Q: What does r²SCAN give for Li4SrN2 (I41/amd)?
A: The pressure derivative of the band gap is 51.6 meV/GPa, the computed V(dE_g/dV) is -2.93 eV, the computed direct-gap volume deformation potential aV is -3.13 eV and the bulk modulus (K) is 56.9 GPa.

Q: What does r2SCAN+rVV10 give for NiGa2S4 (P-3m1)?
A: The pressure derivative of the band gap is -34.5 meV/GPa, the computed V(dE_g/dV) is 1.41 eV, the computed direct-gap volume deformation potential aV is 1.41 eV, the fractional change in magnetic moment per fractional change in volume is 0.06 and the bulk modulus (K) is 40.8 GPa.

Task: estimate the r2SCAN+rVV10 result for Ca3Sb2 (Pnma).
Answer: pressure derivative of the band gap -26.8 meV/GPa, computed V(dE_g/dV) 1.04 eV, computed direct-gap volume deformation potential aV -0.29 eV and bulk modulus (K) 38.9 GPa

Task: estimate the r²SCAN result for CsH2PO4 (P21).
Answer: pressure derivative of the band gap 206 meV/GPa, computed V(dE_g/dV) -4.32 eV, computed direct-gap volume deformation potential aV -4.55 eV and bulk modulus (K) 20.9 GPa

Task: estimate the r²SCAN result for CaTiN2 (Pna21).
Answer: pressure derivative of the band gap 2.4 meV/GPa, computed V(dE_g/dV) -0.26 eV, computed direct-gap volume deformation potential aV 0.59 eV and bulk modulus (K) 110 GPa

Task: estimate the r²SCAN result for CuAuS4 (P2/c).
Answer: pressure derivative of the band gap -45.3 meV/GPa, computed V(dE_g/dV) 2.08 eV, computed direct-gap volume deformation potential aV 1.63 eV and bulk modulus (K) 45.9 GPa

Q: What does r2SCAN+rVV10 give for C2H3N (Cmc21)?
A: The pressure derivative of the band gap is -275 meV/GPa, the computed V(dE_g/dV) is 3.44 eV, the computed direct-gap volume deformation potential aV is 2.66 eV and the bulk modulus (K) is 12.5 GPa.

Q: What does r²SCAN give for KNaNdTaO5 (P4/nmm) (remark: 4f levels left out)?
A: The pressure derivative of the band gap is 9.7 meV/GPa, the computed V(dE_g/dV) is -0.80 eV, the computed direct-gap volume deformation potential aV is -0.80 eV and the bulk modulus (K) is 81.7 GPa.

Q: What does r2SCAN+U give for AgNiFeF6 (P-31c)?
A: The pressure derivative of the band gap is -89.1 meV/GPa, the computed V(dE_g/dV) is 4.29 eV, the computed direct-gap volume deformation potential aV is 4.60 eV, the fractional change in magnetic moment per fractional change in volume is 0.04 and the bulk modulus (K) is 48.1 GPa.

Task: estimate the r2SCAN+rVV10 result for Rb2Cu2ThTe4 (C2/m).
Answer: pressure derivative of the band gap -67.9 meV/GPa, computed V(dE_g/dV) 2.15 eV, computed direct-gap volume deformation potential aV 2.15 eV and bulk modulus (K) 31.7 GPa

Task: estimate the r²SCAN result for ZnAl2SiO6 (C2/c).
Answer: pressure derivative of the band gap -5.7 meV/GPa, computed V(dE_g/dV) 0.23 eV, computed direct-gap volume deformation potential aV -0.56 eV and bulk modulus (K) 39.8 GPa

Q: What does r²SCAN give for YAgZrS4 (Imma)?
A: The pressure derivative of the band gap is -44.0 meV/GPa, the computed V(dE_g/dV) is 2.95 eV, the computed direct-gap volume deformation potential aV is 2.95 eV and the bulk modulus (K) is 67.0 GPa.

Q: What does r2SCAN+rVV10 give for C10H11MnO3 (P21/m)?
A: The pressure derivative of the band gap is -9.6 meV/GPa, the computed V(dE_g/dV) is 0.12 eV, the computed direct-gap volume deformation potential aV is 0.01 eV and the bulk modulus (K) is 12.0 GPa.

Task: estimate the r²SCAN result for CsHIF7 (P-1).
Answer: pressure derivative of the band gap -43.4 meV/GPa, computed V(dE_g/dV) 0.58 eV, computed direct-gap volume deformation potential aV 0.50 eV and bulk modulus (K) 13.3 GPa

Task: estimate the r2SCAN+rVV10 result for BaIn2As2 (P21/m).
Answer: pressure derivative of the band gap 43.6 meV/GPa, computed V(dE_g/dV) -1.77 eV, computed direct-gap volume deformation potential aV -2.01 eV and bulk modulus (K) 40.5 GPa

Q: What does r²SCAN give for scheelite-type HfSiO4 (I41/a)?
A: The pressure derivative of the band gap is 15.5 meV/GPa, the computed V(dE_g/dV) is -3.92 eV, the computed direct-gap volume deformation potential aV is -3.06 eV and the bulk modulus (K) is 254 GPa.

Task: estimate the r2SCAN+rVV10 result for Cs2CoSe2 (Ibam).
Answer: pressure derivative of the band gap -38.9 meV/GPa, computed V(dE_g/dV) 0.88 eV, computed direct-gap volume deformation potential aV 0.80 eV, fractional change in magnetic moment per fractional change in volume 0.18 and bulk modulus (K) 22.5 GPa

Q: What does r²SCAN give for perovskite KMgF3?
A: The pressure derivative of the band gap is 101 meV/GPa, the computed V(dE_g/dV) is -7.90 eV, the computed direct-gap volume deformation potential aV is -7.90 eV and the bulk modulus (K) is 78.1 GPa.
When KMgF3 (Pm-3m) is measured, the bulk modulus is 75.1 GPa (adiabatic).

Task: estimate the r²SCAN result for ordered Ba0.5Ca0.5Al2O4 (Imm2).
Answer: pressure derivative of the band gap 61.8 meV/GPa, computed V(dE_g/dV) -5.86 eV, computed direct-gap volume deformation potential aV -5.52 eV and bulk modulus (K) 94.8 GPa

Task: estimate the r2SCAN+rVV10 result for C14H14N4O4Zn (Cc).
Answer: pressure derivative of the band gap -91.0 meV/GPa, computed V(dE_g/dV) 1.14 eV, computed direct-gap volume deformation potential aV 1.14 eV and bulk modulus (K) 12.6 GPa

Q: What does r²SCAN give for Ag4TeO5 (I4/m)?
A: The pressure derivative of the band gap is -20.8 meV/GPa, the computed V(dE_g/dV) is 1.80 eV, the computed direct-gap volume deformation potential aV is 0.48 eV and the bulk modulus (K) is 86.4 GPa.

Q: What does r2SCAN+U give for MnPdTeO6 (P-31c)?
A: The pressure derivative of the band gap is -41.7 meV/GPa, the computed V(dE_g/dV) is 4.96 eV, the computed direct-gap volume deformation potential aV is 4.96 eV, the fractional change in magnetic moment per fractional change in volume is 0.09 and the bulk modulus (K) is 119 GPa.

Q: What does r²SCAN give for SiBPN4 (R3)?
A: The pressure derivative of the band gap is 13.0 meV/GPa, the computed V(dE_g/dV) is -2.87 eV, the computed direct-gap volume deformation potential aV is -2.76 eV and the bulk modulus (K) is 222 GPa.

Q: What does r2SCAN+U give for SrTiVO5 (C2/c)?
A: The pressure derivative of the band gap is 7.3 meV/GPa, the computed V(dE_g/dV) is -0.84 eV, the computed direct-gap volume deformation potential aV is -0.75 eV, the fractional change in magnetic moment per fractional change in volume is 0.21 and the bulk modulus (K) is 114 GPa.

Q: What does r²SCAN give for AgNO3 (R3m)?
A: The pressure derivative of the band gap is -58.2 meV/GPa, the computed V(dE_g/dV) is 2.21 eV and the bulk modulus (K) is 38.0 GPa.
When AgNO3 (Pbca) is measured, the bulk modulus is 28.8 GPa.

Q: What does r2SCAN+U give for BiCo2F9 (C2)?
A: The pressure derivative of the band gap is -21.4 meV/GPa, the computed V(dE_g/dV) is 0.41 eV, the computed direct-gap volume deformation potential aV is 0.45 eV, the fractional change in magnetic moment per fractional change in volume is -0.01 and the bulk modulus (K) is 19.3 GPa.

Task: estimate the r²SCAN result for RbTlO2 (R-3m).
Answer: pressure derivative of the band gap 45.3 meV/GPa, computed V(dE_g/dV) -3.76 eV, computed direct-gap volume deformation potential aV -4.06 eV and bulk modulus (K) 83.0 GPa

Q: What does r²SCAN give for K3Sb4O10(BO3) (P-1)?
A: The pressure derivative of the band gap is 80.1 meV/GPa, the computed V(dE_g/dV) is -6.42 eV, the computed direct-gap volume deformation potential aV is -6.86 eV and the bulk modulus (K) is 80.2 GPa.

Task: estimate the r2SCAN+U result for Ba3YFe2O9 (P3m1).
Answer: pressure derivative of the band gap -6.8 meV/GPa, computed V(dE_g/dV) 0.80 eV, fractional change in magnetic moment per fractional change in volume 0.52 and bulk modulus (K) 119 GPa

Q: What does r²SCAN give for MoO3 (P4/nmm)?
A: The pressure derivative of the band gap is 5.9 meV/GPa, the computed V(dE_g/dV) is -0.47 eV, the computed direct-gap volume deformation potential aV is -0.47 eV and the bulk modulus (K) is 79.5 GPa.

Q: What does r2SCAN+U give for Fe21O23 (P1)?
A: The pressure derivative of the band gap is -6.4 meV/GPa, the computed V(dE_g/dV) is 1.03 eV, the fractional change in magnetic moment per fractional change in volume is 0.11 and the bulk modulus (K) is 161 GPa.

Q: What does r2SCAN+rVV10 give for C12H6N18ORb2 (C2/c)?
A: The pressure derivative of the band gap is 3.2 meV/GPa, the computed V(dE_g/dV) is -0.06 eV, the computed direct-gap volume deformation potential aV is -0.05 eV and the bulk modulus (K) is 18.0 GPa.